We ran MACE-MPA-0 (machine-learned potential) on orthorhombic CdGeAsP in I212121 and found that its ΔH_mix relative to CdGeP2 (I-42d) and CdGeAs2 (I-42d) is 5.653 meV atom⁻¹.